Crystal; Symmetry; System; Functional; Share of the lattice thermal conductivity that is tunnelling between modes at 300 K by the Boltzmann equation in a learned potential, with one element's mass changed [%]; Share of the heat-carrying phonons' scattering that is by four-phonon collisions at 300 K by the Boltzmann equation in a learned potential, with one element's mass changed [%]; Free path beyond which half of the heat is carried at 300 K by the Boltzmann equation in a learned potential, with one element's mass changed [nm]; Lattice thermal conductivity along a at 300 K by the Boltzmann equation in a learned potential, with one element's mass changed [W/(m K)]; Lattice thermal conductivity along b at 300 K by the Boltzmann equation in a learned potential, with one element's mass changed [W/(m K)]; Lattice thermal conductivity along c at 300 K by the Boltzmann equation in a learned potential, with one element's mass changed [W/(m K)]
LiMnVO4; Cmcm; temperature: 300, grain: 50, mass of: Li, mass: 63.5; Boltzmann equation in PET-OMat, on a structure that the potential relaxed and DFT didn't, with Li's mass set to 63.5; 14.74; 14.0; 13.4; 2.05; 2.95; 3.23
YVO4; I41/amd; temperature: 300, mass of: Y, mass: 45.0; Boltzmann equation in PET-MAD, on a structure that the potential relaxed and DFT didn't, with Y's mass set to 45; 4.61; 10.9; 27.1; 9.03; 9.03; 15.62
Ni2Ga2Ti2O9; Cc; temperature: 300, mass of: Ga, mass: 50.9; Boltzmann equation in PET-OMat, on a structure that the potential relaxed and DFT didn't, with Ga's mass set to 50.9; 15.49; 5.0; 24.9; 5.91; 5.50; 5.27
Mg₂SiO₄; Fd-3m, #227; temperature: 300, mass of: Mg, mass: 51.0; Boltzmann equation in PET-OMat, on a structure that the potential relaxed and DFT didn't, with Mg's mass set to 51; 2.38; 3.9; 89.0; 20.74; 20.74; 20.74
Ca₄CdO₅; I4/m, #87; temperature: 300, mass of: Cd, mass: 65.4; Boltzmann equation in PET-MAD, on a structure that the potential relaxed and DFT didn't, with Cd's mass set to 65.4; 6.46; 7.8; 41.4; 8.94; 8.94; 9.60
Ga₃PO₇; R3m, #160; temperature: 300, mass of: P, mass: 74.9; Boltzmann equation in PET-MAD, on a structure that the potential relaxed and DFT didn't, with P's mass set to 74.9; 7.36; 27.9; 20.0; 4.54; 4.54; 4.80
SnC₂O₆; Pa-3, #205; temperature: 300, mass of: Sn, mass: 47.9; Boltzmann equation in PET-MAD, on a structure that the potential relaxed and DFT didn't, with Sn's mass set to 47.9; 24.00; 34.0; 7.4; 2.12; 2.12; 2.12
La3ScO6; Ia-3; temperature: 300, mass of: Sc, mass: 88.9; Boltzmann equation in PET-MAD, on a structure that the potential relaxed and DFT didn't, with Sc's mass set to 88.9; 19.92; 3.3; 34.8; 2.95; 2.95; 2.95
MgSc₂Te₄; C2/m, #12; temperature: 300, mass of: Mg, mass: 72.6; Boltzmann equation in PET-MAD, on a structure that the potential relaxed and DFT didn't, with Mg's mass set to 72.6; 8.87; 9.2; 13.9; 0.98; 2.02; 1.67
CaZnSnSe4; Ama2; temperature: 300, mass of: Ca, mass: 87.6; Boltzmann equation in PET-MAD, on a structure that the potential relaxed and DFT didn't, with Ca's mass set to 87.6; 17.06; 12.1; 12.2; 0.64; 0.77; 1.04
MgGa₂SiN₄; Pmn2₁, #31; temperature: 300, mass of: Ga, mass: 26.2; Boltzmann equation in PET-MAD, on a structure that the potential relaxed and DFT didn't, with Ga's mass set to 26.2; 0.27; 1.9; 260.0; 97.25; 96.66; 96.53
Sr₃Ga₂Ge₄O₁₄; P321, #150; temperature: 300, mass of: Sr, mass: 40.1; Boltzmann equation in PET-MAD, on a structure that the potential relaxed and DFT didn't, with Sr's mass set to 40.1; 16.73; 5.6; 23.3; 2.58; 2.58; 3.41